With r²SCAN, we obtain for the 119Sn nuclear gamma resonance (NGR) spectrum of SnMg2LaN (P4/mmm, No. 123) an isomer shift against CaSnO3 or SnO2 (Sn) of 1.89 mm/s, a quadrupole splitting (Sn) of -1.02 mm/s, a field gradient Vzz (Sn) of 12.3 ×10²¹ V/m² and a field gradient's asymmetry (Sn) of 0.00.

Calculations on the 119Sn nuclear gamma resonance (NGR) spectrum of Sn2CaBa3O6 (P-3m1, No. 164) with r²SCAN yield an isomer shift against CaSnO3 or SnO2 (Sn) of 1.79 mm/s, a quadrupole splitting (Sn) of 2.12 mm/s, a field gradient Vzz (Sn) of -25.6 ×10²¹ V/m² and a field gradient's asymmetry (Sn) of 0.00.

With r2SCAN+rVV10, we obtain for the 119Sn nuclear gamma resonance (NGR) spectrum of Sn2Cs3I4Cl3 (Imm2, No. 44) an isomer shift against CaSnO3 or SnO2 (Sn) of 4.03 mm/s, a quadrupole splitting (Sn) of 0.38 mm/s, a field gradient Vzz (Sn) of -4.14 ×10²¹ V/m² and a field gradient's asymmetry (Sn) of 0.87.

With r²SCAN, we obtain for the 119Sn nuclear gamma resonance (NGR) spectrum of SnGaIn (Fmmm, No. 69) an isomer shift against CaSnO3 or SnO2 (Sn) of 2.92 mm/s, a quadrupole splitting (Sn) of 0.21 mm/s, a field gradient Vzz (Sn) of -2.34 ×10²¹ V/m² and a field gradient's asymmetry (Sn) of 0.72.

With r²SCAN, we obtain for the 119Sn nuclear gamma resonance (NGR) spectrum of SnY2La (Cmcm, No. 63) an isomer shift against CaSnO3 or SnO2 (Sn) of 1.79 mm/s, a quadrupole splitting (Sn) of -0.23 mm/s, a field gradient Vzz (Sn) of 2.62 ×10²¹ V/m² and a field gradient's asymmetry (Sn) of 0.61.

With r²SCAN, we obtain for the 119Sn nuclear gamma resonance (NGR) spectrum of Sn2OF2 (P42/nmc, No. 137) an isomer shift against CaSnO3 or SnO2 (Sn) of 3.68 mm/s, a quadrupole splitting (Sn) of 2.62 mm/s, a field gradient Vzz (Sn) of -31.3 ×10²¹ V/m² and a field gradient's asymmetry (Sn) of 0.27.

With r²SCAN, we obtain for the 119Sn Mössbauer spectrum of BaSnO2 (P21/c) an isomer shift against CaSnO3 or SnO2 (Sn) of 2.25 mm/s, a quadrupole splitting (Sn) of 2.16 mm/s, a field gradient Vzz (Sn) of -25.6 ×10²¹ V/m² and a field gradient's asymmetry (Sn) of 0.33.

Calculations on the 119Sn nuclear gamma resonance (NGR) spectrum of SnCa2O4 (Imma, No. 74) with r²SCAN yield an isomer shift against CaSnO3 or SnO2 (Sn) of 0.24 mm/s, a quadrupole splitting (Sn) of 1.12 mm/s, a field gradient Vzz (Sn) of -12.7 ×10²¹ V/m² and a field gradient's asymmetry (Sn) of 0.62.